DFT results

Ti3RhPd2 (Pmmm)
functional: r2SCAN
C11: 274 GPa
C12: 152 GPa
C13: 92.0 GPa
C22: 263 GPa
C23: 143 GPa
C33: 267 GPa